MS2 gives orthorhombic HfMoWTiO8 [Pmmm] (remark: doubtful: it includes the strain energy of another functional's geometry) an E_mix (ref. HfW2TiO8 and HfMo2TiO8, both Pmmm) of -8.906 meV atom⁻¹.